HSE06 hybrid DFT gives interstitial O atom in the vicinity of the a-Al2O3/a-SiO2 interface (3.4 Å into the amorphous Al2O3 from interface 1, bonded to 1 O + 1 Si at charge +1, bonded to 2 Si at charge -2) (remark: one site in one model; the defect moves or rebonds away from this site; its depth differs with its charge; this method missed its lab check) a transition level above valence band of amorphous Al2O3 (+1/0) of 0.84 eV, a transition level below conduction band of amorphous Al2O3 (+1/0) of 4.60 eV, a transition level above valence band of amorphous SiO2 (+1/0) of 1.36 eV and a transition level below conduction band of amorphous SiO2 (+1/0) of 6.11 eV.
HSE06 hybrid DFT gives an In vacancy near the interface of Al2O3 on cation-terminated In0.5Ga0.5As(001) (9.3 Å into the In0.5Ga0.5As from interface 2, the lower cation-terminated (001) face of In0.5Ga0.5As against Al2O3, at a site bonded to 4 As) (remark: one site in one model; the defect moves or rebonds away from this site; this method missed its lab check) a transition level above valence band of amorphous Al2O3 (+1/-2) of 2.31 eV and a transition level below conduction band of amorphous Al2O3 (+1/-2) of 3.13 eV.
HSE06 hybrid DFT gives interstitial hydrogen near the Al2O3/Ge(001) heterointerface (6.8 Å into the Ge from interface 2, the lower (001) face of Ge against Al2O3, bonded to 2 Ge at charge +1, bonded to 1 Ge at charge -1) (remark: one site in one model; a metastable level; not converged with the cell's size; this method missed its lab check) a transition level above valence band of amorphous Al2O3 (0/-1) of 2.53 eV and a transition level below conduction band of amorphous Al2O3 (0/-1) of 2.91 eV.
HSE06 hybrid DFT predicts that an O interstitial near where Al2O3 meets the (0001) face of Al0.25Ga0.75N (5.9 Å into the Al0.25Ga0.75N from interface 1, the Ga face, (0001), of Al0.25Ga0.75N against Al2O3, bonded to 1 Al + 3 Ga at charge +2, bonded to 1 Al + 2 Ga at charge -2) (remark: one site in one model; a metastable level; includes a wider rearrangement of the stack; the defect moves or rebonds away from this site; this method missed its lab check) has a transition level above valence band of amorphous Al2O3 (+1/0) of 1.79 eV and a transition level below conduction band of amorphous Al2O3 (+1/0) of 3.65 eV.
HSE06 hybrid DFT predicts that an O vacancy close to the o-HfO2(100)/a-Al2O3 heterointerface (0.1 Å into the orthorhombic HfO2 from interface 2, at a site bonded to 1 Al + 2 Hf) (remark: one site in one model; a metastable level; this method missed its lab check) has a transition level above valence band of amorphous Al2O3 (+1/0) of 3.40 eV, a transition level below conduction band of amorphous Al2O3 (+1/0) of 2.04 eV, a transition level above valence band of orthorhombic HfO2 (0/-1) of 5.54 eV, a transition level below conduction band of orthorhombic HfO2 (0/-1) of 0.49 eV, a transition level above valence band of amorphous Al2O3 (0/-1) of 5.04 eV and a transition level below conduction band of amorphous Al2O3 (0/-1) of 0.40 eV.
HSE06 hybrid DFT gives interstitial O atom in the vicinity of the a-Al2O3/a-InGa3Zn2O8 interface (3.6 Å into the amorphous Al2O3 from interface 1, bonded to 1 Al + 1 O at charge +1, bonded to 4 Al at charge -2) (remark: one site in one model; this method missed its lab check) a transition level above valence band of amorphous Al2O3 (0/-2) of 1.84 eV and a transition level below conduction band of amorphous Al2O3 (0/-2) of 3.60 eV.